First-principles data

[r2SCAN molecular dynamics] F-modified a-HfO₂ (O → 2 F, 7.5 per nm²), initially bare, recoil ejection of HfF from the surface, kick along the outward normal to the group HfF as a whole, which has 6 Hf-F bonds to the surface and whose Hf lies 1.82 Å below the highest atom, 1.19 nm² cell at 0 K (remark: not checked against measurements; may be off, as the trajectory didn't conserve energy well; a learned potential made the glass; the threshold for a recoil of one of its atoms alone could be quite different): threshold recoil energy (at which the Hf leaves as HfF4) = 8.35 eV